* trigonal Ta₃MoGe₂C₂ in No. 156: r2SCAN meta-GGA electron-phonon resistivity at 300 K 33.6 μΩ·cm